DFT results

Task: estimate the r²SCAN+rVV10 result for a single Mo adatom on Ti-substituted W(110) (Ti in 1/4 of the top layer) (remark: the added element's arrangement is assumed).
Answer: d_min(adatom–W) at the saddle point of the lowest-energy hopping path 2.34 Å, transition-state height above the clean surface's topmost atom, for the lowest-barrier hop 1.75 Å, q_Bader at the saddle point of the easiest hop -0.19 e and absolute value of the Hirshfeld-projected spin moment on the adatom, easiest-hop TS 0.00 Bohr magnetons